Simulation summary

Compound  Space group  Case  Theory  Remark  ΔEf [eV atom⁻¹]
ZnIrH6  R-3  -  BEEF-vdW  doubtful: it includes the strain energy of another functional's geometry  0.41
Fe2Pt2PdMn2Ni  C2/m  -  DFT-HSE06  doubtful: it relaxed to a cell whose proportions differ from the given one's by over 8%  -0.54
Hg2SnS2Te  P3m1  -  DFT-PBEsol  -  -0.19
RaMgSbH  P3m1  -  SCAN+rVV10  -  -0.80
Sc6C3N2  R-3m  -  MACE-MPA-0 (machine-learned potential)  -  -0.82
NbMo3S2Se6  P3m1  -  HSE06+D3(BJ)  doubtful: it includes the strain energy of another functional's geometry  -0.84
Sr2CdH6  I4/mmm  -  SevenNet-l3i5 (machine-learned potential)  doubtful: it relaxed to a cell whose proportions differ from the given one's by over 8%  -0.28
Y5CoAg4  P4/mmm  -  DFT-HSE06  doubtful: it includes the strain energy of another functional's geometry  -0.35
KAlHfTiO6  F-43m  -  DFT-HSE06  doubtful: it includes the strain energy of another functional's geometry  -2.22
Fe3GaZn2  P4/mmm  -  DFT-HSE06  doubtful: it includes the strain energy of another functional's geometry  0.10
Sr2Ca2Sb2Se  I4/mmm  -  DFT-PBEsol  -  -1.24
V6CrRu  Cmmm  -  MS2  doubtful: it includes the strain energy of another functional's geometry  -0.18
Y6IrO12  R-3  -  MACE-MPA-0 (machine-learned potential)  -  -3.13
NbIrGe  P-42m  -  DFT-r2SCAN  -  -0.46
Sr2AuAl  R3m  -  DFT-r2SCAN  -  -0.52
CaSn2Cu3O6  P4mm  -  DFT (LDA)  -  -1.32
Ta3Cu5  P4/mmm  -  DFT-PBEsol  -  0.11
HfWS2Se2  Cm  -  optB88-vdW  doubtful: it includes the strain energy of another functional's geometry  -0.97
W5Nb  P4/mmm  -  DFT-HSE06  doubtful: it includes the strain energy of another functional's geometry  -0.04
Rb2Sc2Sb2S  I4/mmm  -  DFT (LDA)  doubtful: it includes the strain energy of another functional's geometry  -1.10
C34H24Te2  C2/c  -  r2SCAN+D3(BJ)  -  0.04
CdCoO2  P4/mmm  -  RPA@r2SCAN  -  -0.99
Li2MgSnS4  I-4  -  DFT-PBEsol  -  -1.06
Mg2TaO3  C2/m  -  DFT-PBEsol  doubtful: it relaxed to a cell whose proportions differ from the given one's by over 8%  -2.11
MnPd2  Cmcm  -  MS-PBEl  not the ground state; doubtful: it includes the strain energy of another functional's geometry  -0.33
SrCu2GeO4  P3221  -  MS0  -  -1.62
Ti3Ru2Cu  I4/mmm  I4/mmm-type order, 67% pairs of dissimilar atoms  DFT (LDA)  doubtful: it includes the strain energy of another functional's geometry  -0.47
Sc4Si3GeO14  R-3m  -  MS-B86bl  doubtful: it includes the strain energy of another functional's geometry  -2.86
Ti3RuZn2  I4/mmm  I4/mmm-type order, 56% pairs of dissimilar atoms  DFT-r2SCAN  -  -0.40
Ti2W7  P-3m1  -  optPBE-vdW  -  -0.09
Zn2OSe  P4/nmm  -  DFT-r2SCAN  -  -1.00
W2AuAl  I4/mmm  -  DFT-PBEsol  -  0.15